gaseous Ru(OMe)2, name: dimethoxoruthenium by B2GP-PLYP-D3(BJ)//ωB97X-D3(BJ) (remark: the singlet is spin-contaminated, so the true gap may differ much) => electronic energy of the singlet relative to the quintet 0.56 eV
gaseous Mo(CO)(N2), name: carbonyl(dinitrogen)molybdenum by PBE0-D3(BJ)//ωB97X-D3(BJ) (remark: the singlet is spin-contaminated, so the true gap may differ much; a ground state's spin is unsure) => electronic energy of the singlet relative to the quintet 0.44 eV